Simulation summary

r2SCAN predicts that Mg(Zn) in InGaZnO4 (IGZO) (P2/m) (Ga and Zn ordered in rows, charge 0, atom: Zn with 5 O at 1.97 to 2.36 Å, 3.2 Å from the defect) has a ground-state Bader charge of Zn of 1.33 e and a shift in the QTAIM atomic charge of Zn from its value in the defect-free crystal of 0.00 e.
r²SCAN on r²SCAN+rVV10 geometries gives a surface Zn atom (bonded to 3 O, and to Cl of the adsorbate; 0.1 Å above the adsorbate-free surface's top heavy atom; one of 4 alike) beside the adsorbed product of the step HfCl3* → HfCl2* + Cl* (earlier: HfCl4 dissociates at its bond to Cl) on bare w-ZnO(10-10) (at a coverage of 0.75/nm²) (remark: the product may have lower forms) a ground-state Bader charge of Zn of 1.25 e, an atoms-in-molecules (AIM) charge on Zn with the core vacancy present and its charge counted of 1.82 e and an initial-state Zn 2p3/2 CLS range over like atoms (max − min) of 0.33 eV.